Calculated properties

formula & system & theory & remark & isotropic ⁷⁵As hyperfine coupling a [MHz] & axial ⁷⁵As hyperfine coupling b (A∥ = a + 2b) [MHz] \\
\hline
zinc-blende gallium arsenide & W$_\text{i}$, charge +3, spin 3/2, about Td symmetry, nucleus: As with 4 Ga at 2.45 to 2.47 Å, 6.33 Å from the atom with the most spin, mean of 24 alike & DFT-HSE06 & the isotropic part lacks core polarization; in a test radical the isotropic part was over 25% off the all-electron value & 0.40 & 0.31 \\